Computed values

When Na vacancy in Cs2NaErCl6 (Fm-3m) is calculated with r2SCAN+rVV10 with HSE06 band edges (remark: further charges may be stable), the emission linewidth at 300 K for electron capture by the 0 charge state is 0.75 eV.
When the (100) surface of BaTeF6 (Fdd2) (ending in F over F and Ba) is calculated with r²SCAN, the out-of-plane displacement of outer fluorine atoms (positive away from the slab centre) is -0.12 Å.
We ran r2SCAN with HSE06 band edges on a Rb interstitial (Rb_i) in dirubidium tungstate (#12) (growth conditions giving the lowest defect formation energy) (remark: further charges may be stable) and found that its formation energy E_f of the defect with charge +1 for a Fermi level at the top of the valence band is -2.90 eV, its formation energy E_f of the defect with charge 0 for a Fermi level at the top of the valence band is 1.83 eV and its formation energy E_f of the defect with charge -1 for a Fermi level at the top of the valence band is 8.83 eV.
When a (100) slab of Ag2SiS3 (#14) (terminated by Ag over S) is calculated with r²SCAN, the direction-averaged surface stress (tensile positive) is -0.8 N/m.
When Pd vacancy in MgPd2PtO6 (Cmmm) (in equilibrium with the phases into which the crystal would decompose) is calculated with r2SCAN with HSE06 band edges (remark: further charges may be stable), the formation energy E_f of the defect with charge -1 for a Fermi level at the top of the valence band is 4.60 eV, the formation energy E_f of the defect with charge -2 for a Fermi level at the top of the valence band is 4.67 eV, the formation energy E_f of the defect with charge -3 for a Fermi level at the top of the valence band is 4.98 eV and the formation energy E_f of the defect with charge -4 for a Fermi level at the top of the valence band is 5.43 eV.
When a missing Sb atom (v_Sb) in TlSbP2S6 (#4) (growth conditions giving the lowest defect formation energy) is calculated with r2SCAN+rVV10 with HSE06 band edges, the formation energy E_f of the defect with charge +3 for a Fermi level at the top of the valence band is 1.19 eV, the formation energy E_f of the defect with charge +1 for a Fermi level at the top of the valence band is 1.30 eV, the formation energy E_f of the defect with charge -1 for a Fermi level at the top of the valence band is 2.58 eV, the formation energy E_f of the defect with charge -3 for a Fermi level at the top of the valence band is 4.36 eV, the formation energy E_f of the defect with charge -4 for a Fermi level at the top of the valence band is 6.88 eV and the formation energy E_f of the defect with charge -5 for a Fermi level at the top of the valence band is 9.61 eV.
We ran r²SCAN on a (010) slab of BaAl4S7 (barium aluminum sulfide) (#31) (terminated by BaS3 over 2 Al) and found that its out-of-plane displacement of outer sulfur atoms (positive away from the slab centre) is 0.09 Å and its out-of-plane displacement of outer barium atoms (positive away from the slab centre) is -0.88 Å.
We ran r²SCAN on an electron trapped by its own lattice distortion in Sr5Ge2N6 (#15) (remark: no self-trapped carrier was found) and found that its trapping energy E_trap is 0.00 eV.
We ran HSE on Al on Hf's site next to Ca on Hf's site in monoclinic HfO2 (P21/c) (remark: the host may rearrange around Al_Hf–Ca_Hf(-1)) and found that its metastable ε(2-/1-) − E_v is 2.01 eV and its metastable E_c − ε(2-/1-) is 3.68 eV.
When a random mixed crystal of In2Si0.5Ge1.5O7 (#12) is calculated with HSE, the bandgap calculated with spin–orbit coupling (SOC) is 4.05 eV, the computed direct band gap is 4.08 eV and the computed bowing parameter b of the energy gap is 0.16 eV.
We ran r2SCAN with HSE06 band edges on B incorporated on the C sublattice (B_C) in 27R-carborundum (Wyckoff position 3a (0, 0, 0.03)) and found that its emission linewidth at 300 K for electron capture by the 0 charge state is 0.43 eV.
When Re3Se4Cl (#2) is calculated with r2SCAN+rVV10, the nearest-neighbour bond length d(Re–Cl) is 2.35 Å and the nearest-neighbour bond length d(Re–Se) is 2.51 Å.